reaction Ru(Me-amd)2(CO)2* → Ru(Me-amd)2(CO)* + CO* on Ru(10-15), Me-amd: N,N'-dimethylacetamidinate; rev-vdW-DF2 (remark: this method puts whole depositions too far uphill); reaction energy with each species adsorbed separately -1.06 eV
pristine Mo(110), reaction Mo(cht)(CO)3 → Mo(cht)(CO)3* (between the inhibitors; Mo(cht)(CO)3 = tricarbonyl(cycloheptatriene)molybdenum) at a full inhibitor layer of (dimethylamino)trimethylsilane (bound by SiMe3(NMe2) → SiC5H14N* + ½ H2; 2.0 per nm²), 1.54 nm² cell; rev-vdW-DF2//r²SCAN+rVV10 (remark: not checked against measurements; the inhibitors move aside, over an unknown barrier); reaction energy to the adsorbed products, relative to the separated reactants -4.12 eV